DFT results

Cu2GaAlSe4 (I-42m, #121) | r2SCAN meta-GGA | mean electronic permittivity: 8.22 [lab value: CuAl0.5Ga0.5Se2 (alloy, I-42d): electronic permittivity = 5.44 (single crystal, along c, from reflectivity at 3000-4000 cm-1, infrared reflectivity)]
BiScO3 (R3c, #161), conduction electrons | r²SCAN + spin-orbit coupling | Seebeck coefficient at 600 K (doping 1e+18 per cm³): -648 μV/K | Seebeck coefficient at 600 K (doping 1e+19 per cm³): -450 μV/K | Seebeck coefficient at 600 K (doping 1e+20 per cm³): -257 μV/K | Seebeck coefficient at 600 K (doping 1e+21 per cm³): -93 μV/K